| Crystal | Space group | Case | Functional | Remark | Result |
|---|---|---|---|---|---|
| IrRhCuSi | F-43m | neutral antisite Cu on the Rh sublattice (Cu_{Rh}), 32-atom cell, from the pure elements | HSE | doubtful: it includes the strain energy of another functional's geometry | ΔE_f 1.14 eV |
| Zr2MoFe3 | R-3m | Nb substituting for Zr, 1 in 12 | r²SCAN | - | N(E) within ~0.4 eV of E_F 0.720 states/eV per atom; spin polarization near E_F 0.83 %; M_tot per cell 0.398 μB; highest spin moment of any atom 2.532 μB |